CaPmReN4 in P21/m by r2SCAN -> formation energy -1.04 eV atom⁻¹